DFT results

Task: estimate the r2SCAN+rVV10 result for MoPt$_{2}$S$_{5}$Te in #8.
Answer: average distance from S to its 3 nearest neighbors 2.422 Å